Computed values

B3LYP-D4/C-PCM gives aqueous Si(NHSiH3)(OSiH3)(OH)-NHSiH3 (before any attack on the bond shown by the dash) a r(Si–N_leaving) of 1.708 Å. B3LYP-D4/C-PCM predicts that the fourth transition state in the aqueous cleavage of the Si-N bond of SiH(NH2)2-NHSiH3 (a cluster model of hydrogen-rich nitride or polysilazane) by water (3 further explicit waters, in pure water, associative path; at this point: Si-N breaks) has a r(Si–N_leaving) of 3.357 Å and an imaginary frequency magnitude of 42 cm⁻¹. B3LYP-D4/C-PCM predicts that the fourth transition state in the aqueous cleavage of the Si-N bond of SiH(NH2)2-NHSiH3 (a cluster model of hydrogen-rich nitride or polysilazane) by HF with H3O⁺ (3 further explicit waters, etchant at 1 mol/L, its parts already together, associative path; at this point: Si-N breaks) has a r(Si–N_leaving) of 2.721 Å and an imaginary frequency magnitude of 85 cm⁻¹. B3LYP-D4/C-PCM predicts that the third transition state in the aqueous cleavage of the Si-N bond of Si(NHSiH3)(NH2)2-NHSiH3 (a cluster model of silicon nitride) by water (3 further explicit waters, in pure water, associative path; at this point: H transfer) has a r(Si–N_leaving) of 2.050 Å and an imaginary frequency magnitude of 741 cm⁻¹.